A (010)-oriented film of copper indium disulfide (about 8 Å thick (on the ordered crystal's own axes), with O for the outermost S) was studied in HSE06, where its electron affinity (EA) equals 4.0 eV. the NiRh5 (1 1 0) surface [P4/mmm] (5.7 Å film) was studied in HSE06 (remark: doubtful: it includes the strain energy of another functional's geometry), where its γ_surf equals 2.6 J/m².